rhombohedral K2Sn2O3 (R-3m) by HSE => computed minimum direct band gap 1.73 eV, computed energy gap including spin-orbit interaction 1.63 eV, computed direct band gap with SOC 1.63 eV